Computed values

PtPdSi4(11-20) (R-3m, #166) (8.7 Å thick film) was studied in PBEsol, where its electron work function equals 4.6 eV.